{"formula": "Si-terminated HfSi(210) (lattice constants b < c < a) with adsorbed CH3CH2CH2C", "xc": "rev-vdW-DF2", "adsorbate net charge from Bader charge analysis [e]": -1.49, "ΔΦ upon adsorption (1 adsorbate per 1.07 nm²) [eV]": -0.25, "maximum harmonic vibrational wavenumber of the adsorbate [cm^-1]": 3008}
{"formula": "an As dangling bond (backed by two Ga and one Al) near the interface of Al2O3 on As-terminated GaAs(001)", "case": "1.0 Å into the GaAs from interface 2, the lower As-terminated (001) face of GaAs against Al2O3, total charge +1, reaction: among the atoms of As-H + H in a bond of the channel, a step that breaks As-Al and As-H and forms As-H and Ga-As", "xc": "DFT (r2SCAN)", "remark": "one path at one site in one model; a more direct path may be much lower; only H's modes are counted; not checked against measurements", "ΔE_ZPE‡ (forward, H) [eV]": -0.083, "forward-barrier shift from zero-point motion with deuterium [eV]": -0.059, "ZPE correction to the reverse activation energy (H) [eV]": -0.105, "ZPVE correction to the reverse reaction barrier with D [eV]": -0.075, "zero-point energy correction to the reaction energy, with hydrogen [eV]": 0.022, "zero-point vibrational energy (ZPVE) correction to the energy of reaction, deuterium case [eV]": 0.015}
{"formula": "(Mg, Hf)-codoped w-Al0.67Sc0.33N with Mg on 2.08% and Hf on 2.08% of cation sites", "case": "zero external stress, random alloy modelled by one Al30Sc16HfMgN48 SQS", "xc": "DFT-LDA", "remark": "the same calculation in r2SCAN+rVV10 missed its lab check", "in-plane optical dielectric constant (perpendicular to c)": 5.42, "out-of-plane optical dielectric constant (parallel to c)": 5.75}
{"formula": "hcp Re (20-23)[1-210] symmetric tilt grain boundary", "xc": "DFT (PBEsol)", "remark": "the same calculation in r2SCAN missed its lab check", "grain-boundary energy, γGB [J/m²]": 1.619}
{"formula": "CuAl2", "sg": "I4/mcm", "case": "Sn diffusion by exchange with a vacancy, on the Al sublattice, in a pair with one Al vacancy", "xc": "PBEsol on r²SCAN geometries", "remark": "not checked against measurements; an upper bound; activation energies built on it missed their lab check", "Em in the (110) plane [eV]": 0.75, "upper bound on the migration barrier for three-dimensional diffusion [eV]": 1.09, "maximum saddle-point energy of the dopant-moving jumps, with the lowest dopant–vacancy pair as zero [eV]": 0.63}
{"formula": "bare C54-phase TiSi2(001)", "case": "intact adsorbed NF3, 0.64 nm⁻² coverage", "xc": "r²SCAN on r²SCAN+rVV10 geometries", "remark": "the thin slab distorts; the surface is metastable, as it has a lower form; at best metastable, as a reacted form is lower", "work function (WF) of the surface with the adsorbed species [eV]": 3.71}
{"formula": "melt-quenched amorphous InGaZnO4 (quench rate 270 K/ps)", "case": "O atom (bonded to 2 In and 1 Ga at 1.82 to 2.18 Å) (the higher in coupling of 2 such), pristine, quenched model 3", "xc": "LAK on r²SCAN geometries", "remark": "such values missed their lab check; a learned potential made the glass", "¹⁷O quadrupolar coupling constant C_Q [MHz]": 4.90}
{"formula": "wurtzite BeO", "case": "F in an interstitial position (F(i)), defects of charge -1 at 1 × 10²⁰ cm⁻³, no scattering by free electrons or holes", "xc": "PBEsol (partly with r²SCAN force constants) + T-matrix and Boltzmann transport", "remark": "the same calculation in r2SCAN missed its lab check on dopants that give free carriers; the defect's scattering is probably a little low", "lattice thermal conductivity perpendicular to the c axis at room temperature [W/(m·K)]": 151, "lattice thermal conductivity along the c axis at room temperature [W/(m·K)]": 150}